Computed values

Task: estimate the HSE06@PBE result for HfZrSnS₆ (P3m1, trigonal) ((0001) in-plane biaxial strain of -1%).
Answer: calculated VBM–CBM gap 1.71 eV

Q: What does DFT-PBE give for a two-dimensional (2D) nanosheet of SnYSbTe₄ (keeping the SnBiSbTe₄ lattice)?
A: The hole effective mass m_h* harmonically averaged over directions is 0.220 m_e.

Q: What does DFT-r2SCAN give for MoIrSiGe (Pmm2, orthorhombic)?
A: The d_max from Si to its first coordination shell is 3.089 Å.

Q: What does GFN1-xTB (tight binding) give for wurtzite GaP (P6₃mc, hexagonal)?
A: The lowest Γ-point phonon frequency excluding acoustic modes (imaginary reported as negative) is 71.24 cm^-1.

Task: estimate the DFT-PBE result for CoFe₂O₄ (F-43m, cubic).
Answer: electronic DOS in a window of about ±0.4 eV centered on the Fermi energy 0.940 states/eV per atom, electron spin polarization in an energy window around E_F -14.90 % and max. atomic spin moment m_s 3.551 μB

Q: What does EAM (force field) give for Ti₂CuAl (Cmmm, orthorhombic) (+2.4% uniaxial strain parallel to [100])?
A: The V/N is 16.1 Å3/atom.

Task: estimate the DFT-PBE result for CrMoO₆ (Amm2, orthorhombic) (at 6 GPa) (remark: doubtful).
Answer: calculated minimum direct energy gap 1.354 eV

Task: estimate the DFT-r2SCAN result for ZrSn₄S₈Se₂ (P3m1, trigonal).
Answer: average electron effective mass 0.59 m_e